{"formula": "Ta2NbW3Mo6", "sg": "Immm", "xc": "r2SCAN meta-GGA", "interband ε2 (3 eV)": 24, "interband ε2 (5 eV)": 21}
{"formula": "SnBi2", "sg": "C2/m", "xc": "r²SCAN+rVV10", "electrons per atom (filled shells, Sn 5s)": 1.6, "band centre from the Fermi level (filled shells, Sn 5s) [eV]": -6.86, "electrons per atom (filled shells, Sn 5p)": 2.4, "band centre from the Fermi level (filled shells, Sn 5p) [eV]": -2.90, "electrons per atom (filled shells, Bi 6s)": 1.8, "band centre from the Fermi level (filled shells, Bi 6s) [eV]": -10.85}